Calculated properties

Formula	Space group	System	Method	Result
lithium nitrate (LiNO3)	R-3c	-	DFT-PBEsol	calculated E_g 3.0 eV
Al3AsSb2	Imm2	+2.4% biaxial strain in the (001) plane	DFT (LDA)	maximum first-shell bond length around antimony 2.678 Å; ε_zz (z normal to the (001) plane) -2.549 %